According to LAK with a full core hole on r2SCAN geometries, an O atom (neighbours Ga at 1.83 Å (which has 4 O), Zn at 1.95 Å (4 O), In at 2.06 Å (5 O); 2.53 Å from the defect) at an O vacancy (charge 0; the missing O was bonded to 1 In and 2 Zn; nearest metals Zn at 1.9 Å, In at 1.9 Å, Zn at 2.3 Å, Ga at 2.8 Å and Ga at 3.0 Å) in non-crystalline InGaZnO₄ (remark: such values missed their lab check; a learned potential made the glass) has an O K-edge XANES onset shift (same atom, with defect minus without) of -0.19 eV and an O K-edge XANES centroid shift (same atom, with defect minus without) of -0.12 eV.